DFT results

reaction MoO(PhEt)* → MoO* + PhEt* on Mo(321), PhEt: ethylbenzene; harmonic transition-state theory on r²SCAN+rVV10//rev-vdW-DF2 (remark: the same calculation in rev-vdW-DF2 missed its lab check on barriers); log10 of the forward rate constant in s⁻¹ (200 °C) 3.4; log10 of the forward rate constant in s⁻¹ (300 °C) 5.0; log10 of the forward rate constant in s⁻¹ (400 °C) 6.2; log10 of the backward rate constant in s⁻¹ (300 °C, per site at unit coverages) 5.4
reaction Ru(Me-amd)2(CO)2* → Ru(Me-amd)2(CO)* + CO* on Ru(10-15), Me-amd: N,N'-dimethylacetamidinate; harmonic transition-state theory on r²SCAN+rVV10//rev-vdW-DF2 (remark: the same calculation in rev-vdW-DF2 missed its lab check on barriers; DFT didn't follow the whole path); log10 of the forward rate constant in s⁻¹ (200 °C) 7.1; log10 of the forward rate constant in s⁻¹ (300 °C) 8.1; log10 of the forward rate constant in s⁻¹ (400 °C) 8.8; log10 of the backward rate constant in s⁻¹ (300 °C, per site at unit coverages) -3.3; log10 of the reaction probability per collision from the gas (300 °C) 0.0